## Cu9Au2Ge [P4/mmm]
r²SCAN results
colour CIELAB (L*): 84
colour CIELAB (a*): 1
colour CIELAB (b*): 5
colour CIELAB (C*): 5